{"compound": "cubic diamond (carbon)", "system": "La_C, neutral, 1 unpaired electron", "method": "PBEsol", "remark": "rough, as its electronic state depends on the k-points; the force constants are rough; sensitive to a small gap between the defect's levels", "stretching force constant between La and C (the nearest C) [eV/Å²]": 16.3, "stretching force constant between La and C (the 2nd to 4th nearest C) [eV/Å²]": 22.0}